Computed values

Calculations on a neutral Ni atom interacting with a neutral Tl atom in vacuum (head-on impact, CM-frame energies, lowest electronic state obtained) with scalar-relativistic CCSD(T) (remark: not checked against measurements; lacks spin-orbit coupling, which matters here) yield an internuclear separation at closest approach for E = 1 eV of 1.946 Å, an internuclear separation at closest approach for E = 3 eV of 1.830 Å, an internuclear separation at closest approach for E = 10 eV of 1.630 Å and an internuclear separation at closest approach for E = 100 eV of 1.141 Å. Calculations on a neutral Fe atom interacting with a neutral Ir atom in vacuum (head-on impact, CM-frame energies, lowest electronic state obtained) with scalar-relativistic PBE0 (remark: not checked against measurements) yield an internuclear separation at closest approach for E = 300 eV of 0.853 Å, an internuclear separation at closest approach for E = 1000 eV of 0.645 Å and an internuclear separation at closest approach for E = 3000 eV of 0.469 Å. Calculations on a neutral N atom interacting with a neutral Sc atom in vacuum (head-on impact, CM-frame energies, lowest electronic state obtained) with scalar-relativistic CCSD(T) (remark: not checked against measurements; less sure, as one determinant describes the pair poorly) yield an internuclear separation at closest approach for E = 30 eV of 0.931 Å. Calculations on a neutral K atom interacting with a neutral Y atom in vacuum (head-on impact, CM-frame energies, lowest electronic state obtained) with scalar-relativistic MP2 (remark: not checked against measurements) yield an internuclear separation at closest approach for E = 1000 eV of 0.554 Å.